Simulation summary

According to PBEsol, a Ga substitutional on Si (Ga_Si) (site 4 of 4) in ordered Sn0.5Si0.5C (No. 156) (8.33% Ga) has a calculated width of the largest electronic gap close to EF of 1.185 eV and a calculated ε(lowest unoccupied) − ε(highest occupied) of 0.000 eV.
At the PBEsol level, a S substitutional on P (S_P) (site 4 of 6) in ordered Ga0.125Al0.875P (No. 6) (1 in 16) shows a calculated width of the largest electronic gap close to EF of 1.675 eV and a calculated ε(lowest unoccupied) − ε(highest occupied) of 0.000 eV.